amorphous InGaZnO4 (cooled at 270 K/ps), In atom (bonded to 6 O; 3.33 Å from the defect) at an O vacancy holding one H (charge +1; as H on metal; the missing O was bonded to 1 In and 3 Zn; nearest metals Zn at 1.9 Å, Zn at 2.3 Å, In at 2.6 Å, Zn at 2.9 Å and Ga at 3.2 Å) by HSE06 on r2SCAN geometries (remark: such values missed their lab check, which had only other elements; a learned potential made the glass; includes a lasting rearrangement of the glass) -> nuclear quadrupole interaction constant C_Q(¹¹⁵In) 290 MHz
In2O3 in the amorphous phase, In atom (bonded to 5 O at 2.08 to 2.21 Å) (the highest in coupling of 3 such), defect-free, quenched sample 1 by DFT-r2SCAN (remark: such values missed their lab check, which had only other elements; a learned potential made the glass) -> nuclear quadrupole interaction constant C_Q(¹¹⁵In) 183 MHz, EFG asymmetry parameter η 0.79
amorphous indium-gallium oxide (1:5 In:Ga), In atom (bonded to 5 O and 1 H; to 6 O without the defect; 2.08 Å from the defect) at an O vacancy holding one H (charge -1; as H on metal; the missing O was bonded to 1 In and 3 Ga; nearest metals Ga at 1.5 Å, Ga at 2.1 Å, Ga at 2.1 Å, In at 2.3 Å and In at 3.5 Å) by LAK on r2SCAN geometries (remark: such values missed their lab check, which had only other elements; a learned potential made the glass; metals trap two of the electrons, and in HSE06 such forms are almost never as stable as charge +1) -> nuclear quadrupole interaction constant C_Q(¹¹⁵In) 197 MHz
amorphous indium-zinc oxide (1:1 In:Zn), In atom (bonded to 6 O; 2.68 Å from the defect) at interstitial H (charge +1; as a hydroxyl; nearest metals Zn at 2.2 Å, Zn at 2.4 Å, Zn at 2.5 Å, In at 2.6 Å and In at 2.7 Å) by LAK on r2SCAN geometries (remark: such values missed their lab check, which had only other elements; a learned potential made the glass; includes a lasting rearrangement of the glass; the sign means little, as η is near 1) -> nuclear quadrupole interaction constant C_Q(¹¹⁵In) -128 MHz
amorphous indium gallium zinc oxide with an atomic ratio of In:Ga:Zn = 3:1:2, In atom (bonded to 5 O at 2.07 to 2.42 Å), defect-free, quenched sample 2 by DFT-r2SCAN (remark: such values missed their lab check, which had only other elements; a learned potential made the glass) -> nuclear quadrupole interaction constant C_Q(¹¹⁵In) -260 MHz, EFG asymmetry parameter η 0.65
amorphous indium gallium zinc oxide with an atomic ratio of In:Ga:Zn = 2:1:1, In atom (bonded to 5 O; 2.69 Å from the defect) at interstitial H (charge +1; as a hydroxyl; nearest metals Zn at 2.4 Å, Ga at 2.5 Å, In at 2.7 Å, Zn at 2.8 Å and Ga at 3.1 Å) by DFT-r2SCAN (remark: such values missed their lab check, which had only other elements; a learned potential made the glass) -> nuclear quadrupole interaction constant C_Q(¹¹⁵In) -473 MHz, EFG asymmetry parameter η 0.51
amorphous indium-zinc oxide (2:1 In:Zn), In atom (bonded to 5 O at 2.08 to 2.27 Å), defect-free, quenched sample 2 by DFT-r2SCAN (remark: such values missed their lab check, which had only other elements; a learned potential made the glass) -> nuclear quadrupole interaction constant C_Q(¹¹⁵In) 282 MHz, EFG asymmetry parameter η 0.85
amorphous indium-zinc oxide (5:1 In:Zn), In atom (bonded to 5 O at 2.05 to 2.26 Å), defect-free, quenched sample 2 by DFT-r2SCAN (remark: such values missed their lab check, which had only other elements; a learned potential made the glass) -> nuclear quadrupole interaction constant C_Q(¹¹⁵In) -157 MHz, EFG asymmetry parameter η 0.16
amorphous In-Ga-Zn oxide (In:Ga:Zn = 1:1:4), In atom (bonded to 6 O at 2.11 to 2.40 Å), defect-free, quenched sample 3 by HSE06 on r2SCAN geometries (remark: such values missed their lab check, which had only other elements; a learned potential made the glass) -> nuclear quadrupole interaction constant C_Q(¹¹⁵In) 251 MHz
amorphous indium gallium zinc oxide with an atomic ratio of In:Ga:Zn = 2:2:1, In atom (bonded to 5 O; 3.14 Å from the defect) at interstitial H (charge -1; as H on metal; nearest metals In at 1.8 Å, In at 2.0 Å, Ga at 2.8 Å, In at 3.1 Å and Zn at 3.2 Å) by LAK on r2SCAN geometries (remark: such values missed their lab check, which had only other elements; a learned potential made the glass; usually not the lowest form at this charge) -> nuclear quadrupole interaction constant C_Q(¹¹⁵In) 315 MHz
amorphous indium gallium zinc oxide with an atomic ratio of In:Ga:Zn = 4:2:3, In atom (bonded to 6 O at 2.12 to 2.43 Å), defect-free, quenched sample 6 by DFT-r2SCAN (remark: such values missed their lab check, which had only other elements; a learned potential made the glass; the sign means little, as η is near 1) -> nuclear quadrupole interaction constant C_Q(¹¹⁵In) -155 MHz, EFG asymmetry parameter η 0.95
amorphous indium-gallium oxide (2:1 In:Ga), In atom (bonded to 7 O at 2.06 to 2.44 Å), defect-free, quenched sample 2 by HSE06 on r2SCAN geometries (remark: such values missed their lab check, which had only other elements; a learned potential made the glass) -> nuclear quadrupole interaction constant C_Q(¹¹⁵In) -290 MHz
amorphous indium gallium zinc oxide with an atomic ratio of In:Ga:Zn = 1:3:2, In atom (bonded to 4 O; to 5 O without the defect; 3.51 Å from the defect) at an O vacancy holding two H (charge 0; as two H on metals; the missing O was bonded to 2 In, 1 Ga and 1 Zn; nearest metals In at 1.6 Å, Ga at 1.8 Å, Zn at 2.7 Å, In at 3.3 Å and Ga at 3.8 Å) by DFT-r2SCAN (remark: such values missed their lab check, which had only other elements; a learned potential made the glass; the structure isn't a minimum in HSE06; includes a lasting rearrangement of the glass) -> nuclear quadrupole interaction constant C_Q(¹¹⁵In) -133 MHz, EFG asymmetry parameter η 0.40